r²SCAN predicts that a (001)-oriented surface of hafnium titanium nitride (HfTi3N) [C2/m] has an electron work function of 4.58 eV.
r²SCAN gives a (110)-oriented surface of intermetallic SrZnIn3 [I4mm] an electron work function of 3.65 eV.